- Al1 B1 Ga1 N3 (P3m1): HSE06@PBE computed smallest direct gap 4.576 eV
- ordered In₀.₆Ga₀.₄As (I4̄m2), -1.5% biaxial strain in the (100) plane: DFT-PBE computed band gap 0.00 eV